Computed values

[r2SCAN+D3(BJ)] BaGe2 (P-3m1): density of states within about 0.2 eV of the Fermi level = 0.099 states/eV per atom